## ordered Ga0.5Al0.5As in Cm, neutral point defect Va_As (site 2 of 6), 36-atom cell, from the pure elements
MACE-MPA-0 (machine-learned potential) results
defect formation energy: 3.3 eV

## Zr4Co7Si6 in Im-3m, neutral point defect Va_Zr, 34-atom cell, from the pure elements
SCAN results
remark: doubtful: it includes the strain energy of another functional's geometry
defect formation energy: 4.3 eV

## CdHg2Zn2Te5 in Cm, neutral Te vacancy (next to 2 Hg and 2 Zn), 30-atom cell, from the pure elements
r²SCAN+SOC results
remark: doubtful: it includes the strain energy of another functional's geometry
defect formation energy: 1.6 eV

## FeB-type LaSi, neutral point defect Va_Si, 32-atom cell, Si-rich
BLYP results
remark: doubtful: it includes the strain energy of another functional's geometry
defect formation energy: 1.5 eV

## Hf5CN4 in R-3m, neutral point defect Va_N (site 1 of 2), 30-atom cell, from the pure elements
SevenNet-0 (machine-learned potential) results
defect formation energy: 3.5 eV

## HfZrTiN3 in P3m1, neutral point defect Zr_Ti, 24-atom cell, from the pure elements
PET-OMAD-S (machine-learned potential) results
defect formation energy: 0.1 eV

## SnGe3Si8 in P3m1, neutral point defect Va_Si (site 5 of 8), 36-atom cell, from the pure elements
PW91 results
remark: doubtful: it includes the strain energy of another functional's geometry
defect formation energy: 2.2 eV

## Ga2Al2GeO8 in C2/m, neutral point defect O_i, 39-atom cell, from the pure elements
r2SCAN results
defect formation energy: 2.7 eV

## ordered MoS1.25Te0.75 in P3m1, neutral point defect Va_Te (site 1 of 3), 36-atom cell, from the pure elements
PBE+D3(BJ) results
defect formation energy: 2.0 eV

## rock-salt InN in Fm-3m, neutral point defect Va_N, 32-atom cell, N-rich
PBE+D3(BJ) results
remark: doubtful: it includes the strain energy of another functional's geometry
defect formation energy: 2.0 eV

## ordered Ta0.5Nb0.5S2 in P6_3/mmc, neutral point defect Va_Ta, 36-atom cell, from the pure elements
rev-vdW-DF2 results
remark: doubtful: it includes the strain energy of another functional's geometry
defect formation energy: 5.4 eV

## Si2CN4 in Aea2, neutral point defect Va_Si, 28-atom cell, from the pure elements
PBE results
defect formation energy: 11.4 eV

## ordered Sn0.5Si0.5O2 in P-42_1m, neutral point defect Sn_Si, 24-atom cell, from the pure elements
SevenNet-l3i5 (machine-learned potential) results
defect formation energy: 3.4 eV

## SnGeSi4N8 in Pm, neutral point defect Va_N (site 1 of 8), 28-atom cell, from the pure elements
LDA results
remark: doubtful: it includes the strain energy of another functional's geometry
defect formation energy: 2.9 eV

## rutile-type SiO2, neutral point defect Va_O, 24-atom cell, O-rich
WC results
remark: doubtful: it includes the strain energy of another functional's geometry
defect formation energy: 6.5 eV

## ordered CdSe0.5Te0.5 in P1, neutral point defect O_i, 24-atom cell, from the pure elements
PBEsol results
defect formation energy: -0.4 eV

## ordered W0.5Mo0.5N in Pmm2, neutral point defect Va_W, 32-atom cell, from the pure elements
LDA results
defect formation energy: -1.6 eV

## orthorhombic BaPbO3, neutral point defect Va_Pb, 30-atom cell, from the pure elements
SevenNet-l3i5 (machine-learned potential) results
defect formation energy: 6.6 eV

## Ge3As4 in P-43m, neutral point defect Va_Ge, 28-atom cell, Ge-rich
LDA results
defect formation energy: 0.8 eV

## Al6P5As in Pm, neutral point defect Va_P (site 3 of 5), 24-atom cell, from the pure elements
r2SCAN results
remark: doubtful: it includes the strain energy of another functional's geometry
defect formation energy: 4.5 eV

## ordered Hf0.5Zr0.5C in P4/mmm, neutral point defect Zr_Hf, 32-atom cell, from the pure elements
revPBE results
remark: doubtful: it includes the strain energy of another functional's geometry
defect formation energy: 0.1 eV

## K2OsBr6 in Fm-3m, neutral K vacancy, 36-atom cell, from the pure elements
r²SCAN+rVV10 results
remark: doubtful: it includes the strain energy of another functional's geometry
defect formation energy: 4.0 eV

## PbCl2-type BaCl2, neutral point defect Va_Cl (12-fold site), 24-atom cell, Ba-rich
PBE results
defect formation energy: 0.4 eV

## fluorite-type LuH2 in Fm-3m, neutral point defect Va_H, 24-atom cell, H-rich
PBEsol results
defect formation energy: 1.5 eV